First-principles data

| formula | symmetry | case | method | remark | result |
|---|---|---|---|---|---|
| Hg2CuTi-type Ti2MnGa | - | - | DFT (r2SCAN) | - | bulk elastic modulus 106 GPa |
| chalcopyrite CdSnAs2 | I-42d | (101) surface | r2SCAN+rVV10 | - | E_surf 0.7 J/m^2 |
| trigonal Mn2FeIr | P3_121 | - | DFT (r2SCAN) | - | G 74 GPa; Young's modulus 191 GPa |
| monoclinic BiMo2O7 | P2_1/m | - | r2SCAN+U+rVV10 | - | volume per atom 14 Å³ per atom |
| monoclinic Ba9Nb5Mo7O36 | C2 | - | DFT-PBEsol | - | volume per atom 13 Å³ per atom |
| orthorhombic BiGaO3 (132) surface | Cmcm | - | DFT (r2SCAN) | - | ionization potential 5.9 eV |
| Ba2Sr2MnFeTa2O12 | C2/m | - | hybrid DFT (HSE06) | - | calculated smallest valence-to-conduction band separation at the same k-point 2.11 eV |
| orthorhombic WO(BO3) | Cmm2 | - | r2SCAN+U | - | calculated band-gap energy 0.9 eV |
| tetragonal Cr3Mn2 (112) surface | I4/mmm | - | r2SCAN+rVV10 | - | E_vac − EF 4.1 eV |
| rhombohedral Nb3N2 | R-3c | - | DFT (r2SCAN) | - | volumetric mass density 8.20 g cm⁻³; E_hull (compound itself excluded from the hull) 34 meV per atom; E_coh 6.91 eV atom⁻¹; density of states at the Fermi level 0.51 per eV per atom |
| orthorhombic SrCaSn | Pnma | - | HSE06 with spin-orbit coupling | - | calculated band-gap energy 0.6 eV |
| orthorhombic MnGaSi | Fdd2 | - | DFT (r2SCAN) | - | volume per atom 13 Å³ per atom |
| monoclinic Au2HfS3 | Pm | - | r2SCAN+rVV10 | - | enthalpy of formation -0.9 eV atom⁻¹ |
| orthorhombic Cs4Mg3F10 (111) surface | Cmce | - | DFT (r2SCAN) | - | ionization potential 6.5 eV |
| monoclinic CoGe (10-1) surface | P2_1/c | - | DFT (r2SCAN) | - | E_surf 1.3 J/m^2 |
| triclinic Ca10Al6Si13N30 (011) surface | P1 | - | DFT (r2SCAN) | may be polar | E_surf 1.6 J/m^2 |
| orthorhombic ZrTa2O6(O2) | F222 | - | DFT (r2SCAN) | - | magnetic moment 0.0 μ_B/atom |
| Bi2RuO5 | P1 | - | r2SCAN+rVV10 | - | volume per atom 14 Å³ per atom |
| Al2RuO6 | P321 | - | DFT (r2SCAN) | - | magnetic moment 0.0 μ_B/atom |
| orthorhombic FeNi4Ga6 | Immm | - | DFT (r2SCAN) | - | calculated band-gap energy 0.0 eV |
| MgScN | P3m1 | - | DFT (r2SCAN) | the magnetic order is undecided | magnetic moment 0.0 μ_B/atom |
| tetragonal BaMn2N2 | I4/mmm | - | hybrid DFT (HSE06) | - | maximum magnetic moment on an individual atom 3.69 Bohr magnetons; magnetic polarization J 0.00 T |
| PtSi2P4 | Pca21 | - | r2SCAN+rVV10 | - | calculated band-gap energy 0.9 eV |
| monoclinic Ni3VO5 | C2/m | - | r2SCAN+U | - | enthalpy of formation -1.6 eV atom⁻¹ |